Computed values

compound; space group; system; method; result
half-Heusler ZrPdGe; F-43m; -; DFT (r2SCAN); heat of formation -0.86 eV per atom
IrCuLaGe2; I-4m2; (100) surface plane, film 4.2 angstroms in thickness; DFT (r2SCAN); surface energy per unit area 1.12 J/m2
Zr2Pt2GaBi; I-42d; -; DFT (PBEsol); electron effective mass 0.82 mₑ
NbZnLaBaO6; P1; -; hybrid DFT (HSE06); "calculated max. energy gap near EF 4.937 eV; calculated energy gap between occupied and unoccupied states 4.937 eV"